First-principles data

Q: What does r2SCAN's bands fitted to HSE06's (with spin-orbit coupling) give for SiSe [Pnma]?
A: The input bandgap (HSE06+SOC) is 0.42 eV.

Q: What does r2SCAN's bands fitted to HSE06's (with spin-orbit coupling) give for Sc2TeSe2 [Immm]?
A: The input bandgap (HSE06+SOC) is 1.27 eV.

Task: estimate the r2SCAN's bands fitted to HSE06's (with spin-orbit coupling) result for LaBiSe3 [Cmcm].
Answer: input bandgap (HSE06+SOC) 0.45 eV

Q: What does r2SCAN's bands fitted to HSE06's (with spin-orbit coupling) give for Ga4GeSb2Te [I-42m] (temperature: 600, bands: hse06, carriers: holes, doping: 19)?
A: The input bandgap (HSE06+SOC) is 0.74 eV.

Task: estimate the r2SCAN's bands fitted to HSE06's (with spin-orbit coupling) result for FeSbS [P21/c].
Answer: input bandgap (HSE06+SOC) 1.29 eV

Q: What does r2SCAN's bands fitted to HSE06's (with spin-orbit coupling) give for SnAlCuS4 [Imma]?
A: The input bandgap (HSE06+SOC) is 1.46 eV.

Q: What does r2SCAN's bands fitted to HSE06's (with spin-orbit coupling) give for Ag2SrGeSe4 [I222]?
A: The input bandgap (HSE06+SOC) is 0.78 eV.

Task: estimate the r2SCAN's bands fitted to HSE06's (with spin-orbit coupling) result for chalcopyrite SnZnAs2.
Answer: input bandgap (HSE06+SOC) 0.71 eV